{"formula": "amorphous InGaZnO4 (a-InGaZnO4)", "case": "Ga atom (bonded to 4 O at 1.81 to 1.86 Å), defect-free, quenched sample 7", "xc": "r2SCAN with semicore states", "remark": "such values missed their lab check; a learned potential made the glass", "⁷¹Ga QCC (C_Q) [MHz]": -13.4}